DFT results

crystal	system	method	E_vac − E_CBM [eV]	lab value
rock-salt potassium iodide	(001) facet, film thickness 14.4 Å	HSE06@PBE	1.62	KI (Fm-3m): electron affinity = 1.1 eV